Computed values

We ran RPBE ΔSCF on r2SCAN+rVV10 geometries on a Si atom (bonded to 4 F, and to Ni of the surface) of intact adsorbed SiF4 on bare NiAl(110) (coverage 1.08 per nm²) (remark: not checked against measurements; partly dissociated, with a bond stretched by over 18%) and found that its ΔE_B(Si 2p3/2) relative to Si bound to 4 F in SiF4(g), with the adsorbate-free work function φ added to the Fermi-referenced E_B is -4.92 eV.

When La3Pd4Zn4 [Immm] (r2SCAN structure, axes a < b < c) is calculated with r2SCAN + Boltzmann transport with a constant mean free path (remark: this method missed its lab check; the bands' parts of the mean Hall coefficient nearly cancel, so unequal scattering could change even its sign), the ordinary low-field Hall coefficient R_H for B ∥ a at 295 K (negative for electrons) is -2.99 ×10⁻¹⁰ m³/C, the initial slope dρ_H/dB of the ordinary Hall resistivity for B ∥ b at 295 K (negative if electron-like) is 0.017 ×10⁻¹⁰ m³/C, the low-field ordinary R_H (295 K, H ∥ c) is -1.54 ×10⁻¹⁰ m³/C and the low-field ordinary Hall constant at 295 K, averaged over field directions (positive if hole-like) is -1.51 ×10⁻¹⁰ m³/C.

When a Ga atom (neighbours O at 1.83, 1.87, 1.89 and 1.91 Å; nearest metal Ga at 3.08 Å; 4.4 Å from the defect) at an O vacancy holding one H (charge 0; as H on metal; the missing O was bonded to 1 Ga and 3 Zn; nearest metals Zn at 1.7 Å, Zn at 2.0 Å, Ga at 2.2 Å, Zn at 2.7 Å and Ga at 3.3 Å) in amorphous Ga-Zn oxide (Ga:Zn = 1:1) is calculated with r2SCAN (remark: not checked against measurements; a learned potential made the glass; this method's Ga and In couplings were 30 to 70% too small in two measured radicals; the isotropic part lacks core polarization; this form is never the stable one in HSE06), the a_iso for ⁶⁹Ga is 35.5 MHz, the principal ⁶⁹Ga hyperfine coupling constant of smallest magnitude is 34.6 MHz, the ⁶⁹Ga hyperfine coupling A_yy (intermediate-magnitude principal value) is 34.9 MHz and the principal ⁶⁹Ga HFCC (largest in magnitude) is 37.0 MHz.

We ran r2SCAN-D4//ωB97X-D3(BJ) on the gas-phase protolysis Rh(C2H4)2(acac) + HCOOH → Rh(C2H4)2(HCOO) + Hacac (Hacac: acetylacetone (enol), acac: acetylacetonate) (remark: the same calculation in ωB97M-V missed its lab check on transition metals' reaction enthalpies) and found that its enthalpy of reaction at 298 K is 44.1 kJ mol⁻¹.

When the V_{N}-V_{Al} associate in wurtzite AlN (charge -2, atom: Al with 3 N at 1.90 to 1.91 Å, 1.8 Å from the defect) is calculated with r2SCAN (remark: the vacancy's electrons may be shared out unevenly), the ground-state Bader charge of Al is 1.79 e and the Δq_Bader(Al) relative to the pristine bulk is -0.61 e.

When a Zn atom (bonded to 4 O; 3.71 Å from the defect) at an O vacancy holding one H (charge +1; as H on metal; the missing O was bonded to 3 In and 1 Ga; nearest metals In at 2.0 Å, In at 2.2 Å, In at 2.3 Å, Ga at 2.8 Å and Zn at 3.2 Å) in amorphous In-Ga-Zn oxide (In:Ga:Zn = 3:1:2) is calculated with r2SCAN (remark: such values missed their lab check; a learned potential made the glass), the ⁶⁷Zn quadrupole coupling constant (C_Q) is 32.4 MHz and the quadrupolar asymmetry is 0.29.

When an N atom (in Cl2H3HfN2; bonded to H, N and Hf) of the adsorbed product of the step N-HfCl3* + N2H4 → N-HfCl2(NHNH2)* + HCl (earlier: HfCl4 binds at N-H and loses Cl as HCl) on β-Si3N4(0001) surface with 6.0 NH2 and 6.0 NH groups per nm² (coverage 0.67 per nm²) is calculated with PBEsol ΔSCF on r2SCAN+rVV10 geometries (remark: its lab check passed, but had no case like this; the product may have lower forms), the N 1s XPS binding energy referred to the vacuum level of the surface before adsorption and calibrated to a single measured peak is 402.33 eV and the E_B(N 1s) − E_B(substrate N 1s) is 1.78 eV.

When α-PbO2-type TiO2 with 1 Bi for Ti and 1 F for O in 8 formula units (lowest arrangement found, stress-free) is calculated with PBEsol (remark: the same calculation in r2SCAN+rVV10 missed its lab check; the α-PbO2-type cell is partly reconstructed; these methods wrongly put other TiO2 phases below rutile; the α-PbO2-type cell's phonons weren't tested), the energy with the rutile phase taken as zero is -10.8 meV per formula unit.

We ran CCSD(T)//ωB97X-D3(BJ) on the gas-phase dissociative ionization e⁻ + GaH3(NMe3) → GaH2(NMe3) + H⁺ + 2 e⁻ (remark: not checked against measurements) and found that its thermodynamic energy threshold E_thr at 0 K is 17.19 eV.

We ran HSE06 on r2SCAN geometries on an O atom (bonded to 1 In and 3 Zn; 3.85 Å from the defect) at an O vacancy holding one H (charge -1; as H on metal; the missing O was bonded to 1 In and 2 Zn; nearest metals Zn at 1.9 Å, Zn at 2.3 Å, Zn at 2.9 Å, In at 2.9 Å and Zn at 3.3 Å) in amorphous 1:1:2 indium-gallium-zinc oxide (remark: such values missed their lab check; a learned potential made the glass; it may ionize in a larger cell; metals trap two of the electrons, and in HSE06 such forms are almost never as stable as charge +1; includes a lasting rearrangement of the glass) and found that its ¹⁷O quadrupole coupling C_Q (eQV_zz/h) is -2.96 MHz.

We ran PBEsol on a Si_Cu substitutional defect at the Σ5 (310)[001] symmetric tilt GB in CuAl2 (θ) (one solute atom per 0.91 nm²) (remark: not checked against measurements) and found that its Rice-Wang strengthening energy per solute atom (positive = strengthening, negative = embrittling), solute in its most stable site on either fracture surface is -0.86 eV.

When Ta(CH3NCH2)(N(CH3)2) adsorbed on N-terminated ε-TaN(10-11) is calculated with r2SCAN+rVV10//rev-vdW-DF2 (remark: the same calculation in rev-vdW-DF2 missed its lab check), the E_form using solid Ta and CH4, NH3 and H2 gases as references is 1.45 eV.

When MoCl5 adsorbed on a full inhibitor layer of aniline (bound by aniline → C6H6N* + H*; 2.7 per nm²), less one molecule per cell, on bare NiSi(010), in the setting Pnma, whose b is the shortest axis (1.13 nm² cell) is calculated with r2SCAN+rVV10 (remark: the slab has a lower form), the nearest-neighbour distance from the molecule's Cl to surface Ni is 2.30 Å, the nearest-neighbour distance from the molecule's Cl to surface Si is 2.26 Å, the nearest-neighbour distance from the molecule's Mo to surface Si is 2.43 Å, the z-position of the precursor Mo relative to the top heavy atom of the undisturbed layer is -2.3 Å and the Bader charge of the adsorbate is -1.54 e.

We ran ωB97M-V/SMD//B3LYP-D4 with no outer waters on aqueous [Al(C6H8N3O2)(H2O)3]²⁺ (octahedral, singlet, ligand bound by 1 amine N, 1 carboxyl O and 1 ring N, protonated at ring N; ligand, in any protonation state: L-histidinate) and found that its IAO partial charge of Al is 1.47 e, its intrinsic atomic orbital charge on the L-histidinate ligand is -0.15 e, its average IAO charge per water ligand is 0.23 e and its net atomic charge of the most positive H from IAO population analysis is 0.459 e.

We ran HSE06+D3(BJ)//r2SCAN+rVV10 on W_2 on single-layer MoTe2 (lowest form found, unreacted with the surface) (remark: the same calculation in r2SCAN+rVV10 missed its lab check; rests on an intact structure that is metastable against reacting with the surface) and found that its cluster binding energy per atom with respect to atoms in vacuum (> 0 if bound) is 3.01 eV.

We ran r2SCAN on CrB-type VB (remark: not checked against measurements) and found that its aa component of the squared intraband plasma frequency, (ħω_p,aa)² is 12.3 eV², its squared Drude plasma frequency (ħω_p)² along b is 19.9 eV² and its square of the intraband plasma energy along the c axis is 19.5 eV².

When H interstitial near the m-HfO2(001)/a-SiO2 interface (1.6 Å into the amorphous SiO2 from interface 1, bonded to 1 O at charge +1, bonded to 1 Si at charge -1) is calculated with HSE06 (remark: one site in one model; a metastable level; includes a wider rearrangement of the stack; the H stays a proton, with its electrons on the stack's own atoms; this method missed its lab check), the E(0/-1) − E_V, with E_V of amorphous SiO2 is 3.72 eV and the CTL (0/-1) depth below the a-SiO2 CBM is 3.76 eV.

We ran r2SCAN on an O vacancy holding one H in amorphous InGaZnO4 of low density (4.75 g/cm³) (charge 0, with H bonded to Ga at 1.63 Å, In at 1.89 Å, and 2.72 Å from the nearest O) (remark: a learned potential made the glass) and found that its net Bader charge of H is -0.44 e.

We ran RPBE//rev-vdW-DF2 on SiCl3CH3* dissociation to SiCl2CH3* + Cl* at the (111) surface of nickel and found that its transition-state energy referenced to the vapour-phase reactant is 1.29 eV.

We ran r2SCAN on interstitial Sb (Sb_{i}) diffusion in diamond (C) (path: the lowest for long-range travel, charge 0) (remark: a rival form or path lies close; this method missed its lab check) and found that its activation volume for migration (positive when the barrier increases with pressure) is 1.2 Å³, its strain derivative of the migration barrier for biaxial strain in the (001) plane (tensile positive), minimum over orientations is -167 meV/%, its dE_m/dε for in-plane biaxial strain, (001) plane (ε > 0 in tension, max. over orientations) is 22 meV/%, its minimum strain derivative of the migration barrier over orientations, uniaxial stress along [110] (tensile strain positive) is -357 meV/% and its max. dE_m/dε over orientations (uniaxial stress ∥ [110], tensile ε > 0) is 379 meV/%.

We ran binary-encounter-Bethe (BEB) theory on Hartree-Fock orbitals with an ωB97M-V threshold on gaseous MoFCl5 (name: pentachlorofluoromolybdenum) (remark: not checked against measurements; Hartree-Fock's electronic state may differ from DFT's) and found that its peak electron-impact total ionization cross section (TICS) is 18.7 Å² and its electron energy at the ionization cross section maximum is 78 eV.

When the gas-phase reaction InCl2(NEtMe) → InHCl2 + MeN=CHMe is calculated with PBE0-D3(BJ), the absolute wavenumber of the transition state's imaginary normal mode is 892 cm^-1, the breaking C-H bond length in the transition state is 1.604 Å, the breaking In-N bond length in the transition state is 2.179 Å and the transition-state In-H bond length (bond being formed) is 1.909 Å.

When an O atom (bonded to 2 In and 1 Zn; 3.30 Å from the defect) at an O vacancy (charge 0; the missing O was bonded to 1 In, 1 Ga and 2 Zn; nearest metals Ga at 1.7 Å, In at 1.8 Å, Zn at 1.9 Å, Zn at 2.8 Å and Zn at 2.9 Å) in amorphous 5:1:6 indium-gallium-zinc oxide is calculated with LAK on r2SCAN geometries (remark: such values missed their lab check; a learned potential made the glass), the ¹⁷O quadrupole coupling C_Q (eQV_zz/h) is 3.67 MHz.

We ran RPBE on tetragonal LuNi2Si2 (lutetium nickel silicide) [I4/mmm, tetragonal] and found that its lattice parameter a is 3.9474 Å and its c is 9.5914 Å.